{"compound": "(001)-oriented tetragonal SrIF surface", "space_group": "P4/nmm", "method": "r2SCAN+rVV10", "valence band maximum below the vacuum level [eV]": 7.03}
{"compound": "tetragonal MoBa3OSe4", "space_group": "P4/mmm", "method": "r²SCAN", "maximum local moment m_max [μ_B]": 1.04, "μ0M [T]": 0.00, "magnitude of the spin polarisation P at the Fermi energy [%]": 0.00, "E(lowest non-FM order) − E(FM) [meV per magnetic atom]": -13}
{"compound": "orthorhombic Mn2Co4B3 (manganese cobalt boride)", "space_group": "Pmma", "system": "(100) surface plane", "method": "r²SCAN", "E_surf [J/m^2]": 2.50}
{"compound": "triclinic intermetallic Ru3Bi5", "space_group": "P-1", "method": "r2SCAN+rVV10", "magnetization M [Bohr magnetons per atom]": 0.00}
{"compound": "rhombohedral Fe3GaO6 (iron gallium oxide)", "space_group": "R-3", "method": "r2SCAN+U", "formation energy from the elements [eV/atom]": -1.80}
{"compound": "rhombohedral Li2Si3S", "space_group": "R3m", "method": "r²SCAN", "V/N [A^3/atom]": 17.9}
{"compound": "ScOs2BC2", "space_group": "P63/mmc", "system": "(10-11) surface", "method": "r²SCAN", "workfunction [eV]": 4.34}
{"compound": "monoclinic La2FeTe4 (lanthanum iron telluride)", "space_group": "P21", "method": "r2SCAN+rVV10", "formation energy from the elements [eV/atom]": -1.26}